monoclinic SnPb2CaTe2S2 in P2/m, monoclinic
functional: mBEEF
remark: doubtful: the gap is so narrow that the bands may be inverted
hole effective mass mh* harmonically averaged over directions: 0.051 m_e

tetragonal Ti2Si (titanium silicide) in I4/mcm, tetragonal
functional: DFT-r2SCAN
mean density of states in a window of roughly ±0.2 eV centred on EF: 0.446 states/eV per atom

(001)-oriented orthorhombic Ag2BaGeS4 surface in I222, orthorhombic, 8.0 Å thin film
functional: DFT-r2SCAN
IP: 5.44 eV

tetragonal intermetallic Ir3Ni in P4/mmm, tetragonal, platinum substitutional on nickel (Pt_Ni), 1 of 8 replaced
functional: DFT-HSE06
mean density of states in a window of roughly ±0.4 eV centred on EF: 0.686 states/eV per atom

tetragonal FeAl2B2 (iron aluminum boride) in P4/mbm, tetragonal, germanium substitutional on aluminum (Ge_Al), 1 of 16 replaced
functional: rMS-RPBEl
remark: doubtful: it includes the strain energy of another functional's geometry
energy of substitution: 1.74 eV

(001)-oriented orthorhombic intermetallic V11Pt surface in Immm, orthorhombic, 6.2 Å thin film
functional: DFT-PBEsol
specific surface energy: 3.20 J/m^2

monoclinic SrSnS2 (strontium tin sulfide) in Cm, monoclinic, (010) surface, 8.8 Å thin film
functional: DFT (LDA)
conduction band minimum below the vacuum level: 3.09 eV

rhombohedral intermetallic YTi2Ni9 in R-3m, rhombohedral
functional: SevenNet-l3i5 (machine-learned potential)
VRH shear modulus G: 67.50 GPa
isotropic Young's modulus in the Voigt–Reuss–Hill (VRH) scheme: 179.9 GPa
single-crystal elastic constant C11: 283.0 GPa
single-crystal elastic constant C12: 142.8 GPa
single-crystal elastic constant C13: 119.3 GPa
single-crystal elastic constant C33: 286.5 GPa